DFT results

compound	space group	case	experiment	functional	remark	result
gallium nitride (GaN)	-	temperature: 300	thermal conductivity 200 W/(m K) (along c)	r2SCAN meta-GGA	-	c-axis lattice thermal conductivity at room temperature from the Boltzmann transport equation with r2SCAN 232.55 W/(m·K)
LiPdAs	P63/mmc, No. 194	-	-	r2SCAN meta-GGA	-	formation energy -0.56 eV/atom
NaCa3Bi3	R3c, No. 161	-	-	DFT (PBEsol)	-	formation energy -0.68 eV/atom
Na2TaNbO4	P-6m2	-	-	r2SCAN meta-GGA	-	theoretical density 7.30 g/cm^3; energy above the convex hull of competing phases 22 meV per atom; E_coh 5.93 eV/atom
rhombohedral copper scandium oxide	-	-	-	r2SCAN meta-GGA	-	mean screening shift of the O 1s core level 1.40 eV
(10-11) Ag3Au5S4 surface	R-3m, No. 166	-	-	r2SCAN meta-GGA	may be polar	surface energy per unit area 0.52 J/m^2
K2Zn3Sn2Sb6	I-43m, No. 217	temperature: 600, bands: hse06, carriers: holes, doping: 19	-	perturbation theory (r2SCAN)	-	high-frequency dielectric constant ε_∞ used in the AMSET calculation 19.4
TlBaTiNbO6	R3m	-	-	r2SCAN meta-GGA	-	atomic volume 13.5 Å3/atom
W2MoReC4	Amm2, No. 38	-	-	r2SCAN meta-GGA	-	formation energy -0.13 eV/atom
manganese(II) hexacyanoruthenate(II) (Mn2Ru(CN)6)	P-31m, No. 162	-	-	r2SCAN meta-GGA	-	theoretical density 2.88 g/cm^3; energy above the convex hull of competing phases 149 meV per atom; E_coh 5.83 eV/atom
Ba2LaGaO5	P21/c, No. 14	temperature: 300	-	Boltzmann equation in PET-MAD, on a structure that the potential relaxed and DFT didn't	-	coherence (tunnelling) conductivity normalised to total κ_L at room temperature (BTE, MLIP force constants) 35.48 %; relative weight of the four-phonon channel in the scattering of phonons that carry heat, from MLIP-based Boltzmann transport at room temperature 6.6 %; phonon mean free path at 50% cumulative lattice thermal conductivity at room temperature (BTE, machine-learning potential) 9.8 nm; lattice contribution to the a-axis thermal conductivity at room temperature (MLFF + BTE) 1.19 W/(m·K); lattice contribution to the thermal conductivity along b at room temperature (Boltzmann transport, ML interatomic potential) 1.27 W/(m·K); phonon thermal conductivity along the c axis at room temperature from the BTE with an ML potential 1.40 W/(m·K)
(111) Fe2TaGa surface	Fm-3m, No. 225	-	-	r2SCAN meta-GGA	-	surface energy per unit area 2.50 J/m^2